Calculated properties

crystal  space group  theory  mean density of states in a window of roughly ±0.2 eV centred on E_F [states/eV per atom]  avg. Fermi velocity v_F [10⁵ m/s]
Ag3Al  Pm-3m, no. 221  DFT-PBEsol  0.291  12.03